formula  space group  case  theory  V/N [Å^3/atom]
Ir6Cd3Al2Ga  Cmmm  -  r²SCAN+SOC  15.0
Sc2S  P4/nmm  -  r2SCAN meta-GGA  20.5
2H-gallium(III) antimonide  -  -  DFT (PBEsol)  28.5
Sc3Zr  Pmm2  -  r2SCAN meta-GGA  24.3
AgSn2Bi3  Cc  -  DFT (PBEsol)  36.5
La2AgF8  C2/m  -  r2SCAN meta-GGA  16.6
B2PSb  R3m  +4.5% biaxial strain in the (11-20) plane  PBEsol+D3  15.9
TaZrV2N4  Pmm2  -  r²SCAN+SOC  10.1
Al4N3P  Cm  -  r2SCAN meta-GGA  12.6
Zn6SeTe5  P3m1  -  r2SCAN meta-GGA  27.6
Cs2KPdCl5F  Cm  -  r2SCAN meta-GGA  29.0
Ba2MgH6  P-3m1  -  WC  13.6